TiGe (space group Pnma, orthorhombic) / r²SCAN / D_calc: 6.27 g/cm^3 / energy relative to competing phases: 36 meV per atom / cohesive energy of the solid: 4.90 eV atom⁻¹ / DOS(EF): 0.22 per eV per atom; vs expt.: TiGe (orthorhombic, Pmm2): density = 5.86 g/cm³
Zr4HfO(11-3) slab (space group C2/c, monoclinic) / r²SCAN / specific surface energy: 1.99 J/m2
InLa3Te6(010) slab (space group Pnnm, orthorhombic) / r²SCAN / specific surface energy: 0.50 J/m2
Bi4Pd4Ba3 (space group Immm, orthorhombic) / r²SCAN+rVV10 / heat of formation: -0.77 eV atom⁻¹